Relaxed structures from a DFT study of interstitial O at the coincidence interface of tetragonal MoSi2(110) with O-terminated α-quartz SiO2(0001)

They can include metastable forms and reference structures, such as a clean host or a free molecule. Learned potentials proposed many of the starting structures, and made any amorphous part.

A slab (Mo47O84Si129, net moment 1.7 μB), relaxed in r2SCAN with the first 48 atoms held:
260
Lattice="13.5521 0 0 6.7438 11.755 0 0 0 35.76" pbc="T T F"
Si 11.735 5.017 15.068
Si 16.52 6.663 15.313
Si 7.005 3.799 15.428
Si 12.997 10.16 15.391
Si 10.858 0.272 15.528
Si 2.146 1.629 15.549
O 11.549 3.495 15.582
Si 7.978 8.313 15.636
O 16.354 5.294 16.173
O 13.618 8.91 16.209
O 2.365 0.235 16.319
O 11.591 6.006 16.345
O 16.378 7.924 16.29
O 7.434 2.557 16.372
O 6.739 5.064 16.422
O 17.234 10.795 16.534
O 12.468 11.173 16.567
O 11.331 1.356 16.683
O 1.94 2.75 16.739
O 8.478 7.139 16.692
O 7.2 9.367 16.652
Si 11.523 3.014 17.177
Si 16.282 5.297 17.862
Si 13.972 9.064 17.891
Si 16.12 10.508 17.946
Si 11.7 5.409 17.984
Si 7.162 2.565 18.054
Si 7.144 5.148 18.103
Si 9.457 6.569 18.131
Si 7.121 10.484 18.069
Si 11.685 10.558 18.084
Mo 9.457 11.721 18.245
Si 2.705 2.8 18.276
Mo 13.926 4.008 18.313
Mo 7.139 7.89 18.349
Mo 16.287 7.909 18.286
Mo 18.447 11.67 18.331
Mo 7.171 0.005 18.384
Mo 4.936 3.928 18.43
Mo 9.439 3.941 18.351
Si 13.987 6.564 18.393
Mo 11.673 7.933 18.424
Si 9.317 1.348 18.528
Si 4.974 1.372 18.454
Si 4.962 6.47 18.463
Si 9.544 9.224 18.472
Si 18.451 9.164 18.571
Si 13.327 1.708 18.715
O 4.019 2.939 6.503
O 4.985 1.683 6.69
O 5.428 7.74 6.847
O 13.788 0.613 6.866
O 8.922 5.304 6.883
O 11.008 8.513 6.962
O 15.117 11.38 7.111
O 15.074 5.35 7.188
O 7.637 11.165 7.723
Si 4.433 2.477 7.996
O 8.368 6.202 8.105
O 17.594 9.544 8.064
O 11.452 7.618 8.227
O 15.633 4.368 8.335
Si 5.093 8.264 8.33
Si 9.087 4.775 8.402
O 16.234 9.177 8.426
Si 13.549 0.544 8.463
Si 10.578 8.976 8.452
Si 15.377 10.637 8.485
Si 14.601 5.572 8.723
O 5.467 3.34 8.87
O 3.415 1.7 8.965
O 8.161 3.586 8.966
O 9.077 8.886 8.964
O 12.121 0.21 9.077
O 10.515 4.705 9.113
O 6.395 8.835 9.107
O 13.12 5.209 9.179
O 11.344 10.195 9.185
O 4.344 7.208 9.309
O 14.042 10.129 9.264
O 14.306 1.581 9.436
O 16.228 11.61 9.483
O 15.195 6.77 9.617
Si 6.767 3.546 9.797
Si 7.781 8.752 9.908
Si 11.769 5.092 10.047
Si 2.239 1.772 10.059
Si 12.687 10.221 10.107
Si 10.926 0.047 10.15
Si 16.657 7.014 10.31
O 6.628 4.958 10.57
O 7.828 7.361 10.732
O 6.85 2.325 10.846
O 2.3 3.21 10.777
O 11.478 6.485 10.824
O 7.866 9.998 10.947
O 10.856 1.42 10.995
O 12.665 11.582 10.989
O 2.449 0.577 11.137
O 11.971 3.881 11.108
O 3.408 5.648 11.137
O 12.583 8.937 11.087
O 18 10.54 11.129
O 16.55 8.274 11.33
Si 7.287 6.071 11.529
Si 6.498 1.088 11.808
Si 2.721 4.363 11.816
Si 12.041 7.62 11.83
Si 11.325 2.639 11.918
Si 8.499 11.104 11.929
Si 17.297 9.471 12.122
O 8.595 5.426 12.243
O 14.88 4.822 12.501
O 7.882 0.681 12.562
O 6.134 6.497 12.578
O 13.293 7.01 12.641
O 10.002 3.183 12.689
O 3.8 3.755 12.844
O 10.806 8.07 12.796
O 7.252 11.659 12.805
O 5.363 1.56 12.875
O 12.453 2.073 12.941
O 9.651 10.468 12.88
O 16.198 10.279 13.006
O 18.444 8.816 13.077
Si 9.337 4.506 13.334
Si 14.187 5.937 13.437
Si 15.329 11.478 13.646
Si 13.248 0.925 13.744
Si 4.568 2.669 13.743
Si 5.539 7.471 13.714
Si 10.365 9.305 13.742
O 10.548 5.351 14.017
O 15.357 6.734 14.196
O 8.23 4.088 14.431
O 13.206 5.15 14.447
O 11.713 9.812 14.478
O 14.146 10.861 14.539
O 12.171 0.049 14.614
O 9.581 0.607 14.608
O 4.424 6.691 14.582
O 6.829 7.839 14.638
O 14.324 1.654 14.71
O 3.457 1.943 14.67
O 5.636 3.469 14.655
O 9.278 8.839 14.868
Mo 1.568 1.973 20.508
Si 8.337 3.292 20.507
Si 12.818 3.397 20.531
Si 6.064 4.569 20.545
Si 10.573 4.595 20.457
Si 15.081 4.616 20.51
Si 10.584 7.221 20.542
Si 15.124 7.235 20.529
Si 8.279 8.502 20.546
Si 12.831 8.547 20.52
Si 8.317 11.128 20.501
Si 12.838 11.11 20.513
Si 17.317 11.126 20.5
Si 8.299 0.642 20.615
Si 3.797 0.656 20.553
Mo 6.054 1.977 20.623
Mo 10.601 1.963 20.595
Si 3.815 3.319 20.58
Mo 3.804 5.922 20.628
Mo 8.316 5.918 20.55
Mo 12.842 5.935 20.57
Si 6.074 7.206 20.589
Si 17.304 8.51 20.635
Mo 6.063 9.817 20.627
Mo 10.554 9.837 20.634
Mo 15.096 9.819 20.622
Si 12.841 0.567 20.679
Mo 2.673 0.044 22.829
Mo 11.729 0.024 22.848
Si 4.95 1.336 22.805
Si 9.481 1.343 22.804
Si 13.99 1.353 22.828
Si 2.667 2.64 22.821
Si 7.187 2.632 22.826
Si 11.716 2.649 22.83
Mo 9.454 3.948 22.795
Mo 13.975 3.942 22.801
Si 7.197 5.256 22.805
Si 11.717 5.261 22.797
Si 4.915 6.547 22.832
Si 9.425 6.546 22.781
Si 13.957 6.561 22.786
Mo 11.7 7.864 22.82
Si 9.438 9.173 22.808
Si 13.97 9.18 22.802
Si 7.176 10.464 22.847
Si 11.704 10.48 22.833
Si 16.202 10.468 22.812
Mo 7.207 0.03 22.857
Mo 4.932 3.945 22.851
Si 16.227 5.255 22.853
Mo 7.176 7.865 22.853
Mo 16.222 7.861 22.875
Si 18.485 9.172 22.855
Si 8.327 3.303 25.023
Si 10.573 4.588 25.03
Mo 10.565 9.819 25.046
Si 3.788 0.659 25.06
Si 8.335 0.686 25.114
Si 12.85 0.71 25.112
Mo 1.554 1.991 25.072
Mo 6.058 1.978 25.099
Mo 10.597 2.005 25.056
Si 6.046 4.574 25.111
Si 15.096 4.582 25.093
Mo 3.797 5.89 25.117
Mo 8.312 5.898 25.068
Mo 12.857 5.903 25.059
Si 6.05 7.201 25.147
Si 10.577 7.224 25.05
Si 15.094 7.231 25.095
Si 8.301 8.502 25.098
Si 12.814 8.508 25.063
Si 17.351 8.525 25.142
Mo 6.034 9.812 25.125
Mo 15.078 9.836 25.103
Si 8.29 11.121 25.091
Si 12.832 11.144 25.142
Si 17.368 11.142 25.086
Si 3.815 3.291 25.159
Si 12.821 3.284 25.196
Si 7.274 2.652 27.239
Mo 9.46 3.965 27.211
Si 11.645 5.28 27.224
Mo 11.689 7.847 27.207
Mo 9.398 11.715 27.211
Mo 7.236 0.065 27.346
Mo 11.74 0.08 27.27
Si 4.899 1.179 27.309
Si 9.561 1.415 27.335
Mo 13.991 3.974 27.324
Si 9.465 6.619 27.308
Mo 7.157 7.851 27.298
Mo 16.191 7.999 27.318
Si 9.447 9.165 27.304
Si 13.866 9.248 27.311
Si 11.603 10.399 27.347
Si 16.26 10.637 27.28
Si 13.961 1.336 27.407
Si 2.631 2.429 27.367
Mo 4.939 3.86 27.404
Si 7.155 5.206 27.351
Si 16.173 5.47 27.364
Si 13.889 6.573 27.38
Si 4.89 6.524 27.475
Si 7.138 10.471 27.481
Mo 18.486 9.153 27.569
Mo 11.713 2.77 27.95
Si 6.033 2.085 29.131
Si 2.726 3.95 29.077
Si 15.339 9.566 29.185
Si 12.801 5.18 29.34
Si 8.516 5.648 29.258
Si 10.553 4.307 29.538
